DFT results

With r2SCAN, we obtain for NaY(CO3)2 (C2/c) a field gradient Vzz (C) of 3.03 ×10²¹ V/m² and a field gradient's asymmetry (C) of 0.29.